## low-density a-InGaZnO<sub>4</sub> model with ρ = 5.53 g·cm⁻³, O atom (bonded to 2 In and 2 Zn at 1.90 to 2.21 Å), non-defective cell, melt-quench realization 2
r2SCAN results
remark: such values missed their lab check; a learned potential made the glass
C_Q (e²qQ/h) of ¹⁷O: -1.36 MHz
EFG asymmetry parameter η: 0.53